Calculated properties

The O(As)–Si(Ga) pair in ZB gallium arsenide (charge -1, spin 1/2, about Cs symmetry, nucleus: As with 4 Ga at 2.43 to 2.55 Å, 2.55 Å from the atom with the most spin, mean of 2 alike) was studied in HSE06 (remark: this charge is never the stable one; the isotropic part lacks core polarization; in a test radical the isotropic part was over 25% off the all-electron value), where its principal HFCC A(⁷⁵As), smallest in magnitude equals 70.7 MHz, its intermediate-magnitude principal value of the ⁷⁵As hyperfine tensor equals 72.7 MHz and its principal HFCC A(⁷⁵As), greatest in magnitude equals 94.0 MHz.